Calculated properties

| Formula | Space group | System | Method | Result |
|---|---|---|---|---|
| (100)-oriented Ag5Sn surface | Cmmm, No. 65 | 8.4-Å-thick slab | HSE12 | computed band gap Eg 0.0 eV |
| TaNbMo4P6 | P-6m2 | As substituting for P (next to 3 Mo and 3 Ta), 1 in 18 | GGA-PBEsol | substitution energy E_sub 1.0 eV |